With HSE06 on r2SCAN geometries, we obtain for a Zn atom (bonded to 4 O; 3.54 Å from the defect) at interstitial H (charge -1; as a hydroxyl; nearest metals Zn at 2.4 Å, Zn at 2.6 Å, Zn at 2.7 Å, Zn at 2.7 Å and Zn at 2.7 Å) in amorphous Ga-Zn-O with Ga:Zn = 1:5 (remark: such values missed their lab check; a learned potential made the glass; metals trap two of the electrons, and in HSE06 such forms are almost never as stable as charge +1; includes a lasting rearrangement of the glass) a ⁶⁷Zn quadrupole coupling constant (C_Q) of 31.9 MHz.
Calculations on Zr(NEtMe)4 adsorbed on β-Si3N4(0001) with 6.0 OH and 6.0 NH per nm² (molecularly adsorbed at 0.67 per nm²) with rev-vdW-DF2//r2SCAN+rVV10 (remark: not checked against measurements; the surface is metastable, as it has a lower form; at best metastable, as a reacted form is lower in r2SCAN+rVV10) yield an adsorption energy, defined as E(adsorbate/surface) − E(surface) − E(free adsorbate) of -0.82 eV.